We ran r2SCAN on Fe2NiSi3 [P212121] (no spin) and found that its density is 6.57 g/cm³ and its cohesive energy is 5.02 eV/atom.